Computed values

Q: What does r2SCAN ΔSCF on r2SCAN+rVV10 geometries give for a C atom (in C2H5O2; bonded to 3 H and C) of reacted acetic acid (turned into C2H5O2 (with H from the slab, on Si)) on Si(110):H with a single H on every topmost Si atom (coverage 0.80 per nm²) (remark: other products may be lower)?
A: The BE(C 1s) relative to E_vac of the surface prior to adsorption (single-line experimental calibration) is 289.80 eV.

Task: estimate the r2SCAN+rVV10 result for the reaction O-H* + O-MoCl4* → (O)2MoCl3* + HCl (later ligand exchange; following O-H* + MoCl5 → O-MoCl4* + HCl; the grafted Mo is bonded to one O of the surface) on hydroxylated α-Al2O3(0001) with 15.3 bridging OH/nm² (1.37 nm² cell) (remark: this method missed its lab check on barriers; other bonds change too).
Answer: E_a,rev (from adsorbed products) 1.10 eV

Task: estimate the DD-PBE0 on HSE06 geometries result for a defect pair of a single vacancy and a single vacancy in Ge (at the measured lattice, charge -1, spin 1/2, about Cs symmetry, nucleus: Ge with 3 Ge at 2.47 to 2.49 Å, 4.39 Å from the atom with the most spin) (remark: this charge is never the stable one; may be spin-contaminated; the isotropic part lacks core polarization).
Answer: isotropic ⁷³Ge hyperfine constant 11.1 MHz and uniaxial part (A∥ − A_iso)/2 of the Ge-73 hyperfine tensor 0.77 MHz

Task: estimate the r2SCAN ΔSCF on r2SCAN+rVV10 geometries result for a Ga atom (in C4H10Ga; bonded to 2 C, and to 2 O of the surface) of the adsorbed product of the step O-H* + GaEt3 → O-GaEt2* + C2H6 on hydroxylated w-ZnO(0001) with a bridging OH coverage of 5.6 nm⁻² (coverage 0.92 per nm²) (remark: not checked against measurements; the slab has an unscreened polarization field; the product may have lower forms).
Answer: core-level Ga 2p3/2 binding-energy shift (relative to Ga bonded to 3 C in gaseous GaEt3) -3.16 eV, initial-state part of the Ga 2p3/2 shift (relative to Ga bonded to 3 C in gaseous GaEt3) -2.19 eV and final-state (screening) part of the Ga 2p3/2 shift (relative to Ga bonded to 3 C in gaseous GaEt3) -0.97 eV

Q: What does one-shot HSE06 on r2SCAN+rVV10 orbitals and geometries give for a free-standing slab model of the (011) surface of polar orthorhombic Pmn2_1 HfO2 containing 4 cation layers (indexed on a 3.4 × 5.1 × 3.8 Å cell, bare, faces named by its polarization as cut) (remark: not checked against measurements; the film left that phase as it relaxed, and what it became depends on the search; the k-mesh can miss a band edge)?
A: The ionization energy I at the face with positive polarization charge is 7.55 eV, the ionisation energy at the polarisation's negative face is 7.55 eV, the electron affinity of the positive polar surface is 1.97 eV, the electron affinity χ of the negatively poled surface is 1.97 eV and the computed electronic band gap (counting any surface states) is 5.58 eV.

Q: What does PBEsol give for an hcp Ru(0001)–N–Ru(0001) junction with 7 N atoms per nm² (listed from the bottom up, close-packed rows parallel) (remark: the same calculation in r2SCAN missed its lab check; an idealized interface)?
A: The W_sep,min is 3.55 J m-2.

Q: What does harmonic transition-state theory on RPBE//rev-vdW-DF2 give for the reaction Ir(MeCp)(chd)* → Ir(cyclo[CH2CHCHCHCHCH])(MeCp)* + H* on Ir(111) precovered with 5.6 NH per nm² (1.61 nm² cell, chd: 1,3-cyclohexadiene) (remark: the layer has a lower arrangement that the search missed; the search may have missed a lower arrangement of the layer; may be too fast, as any rise to the separated fragments isn't counted)?
A: The base-10 logarithm of the reaction probability per incident gas molecule at 300 °C, if not blocked by the layer is -22.0.

Q: What does r2SCAN+rVV10 give for single W adatom on a free-standing pristine hexagonal SiO2 bilayer (at the transition state for passing through) (remark: the top is a crossing of two electronic states)?
A: The E_def of the sheet is 0.41 eV.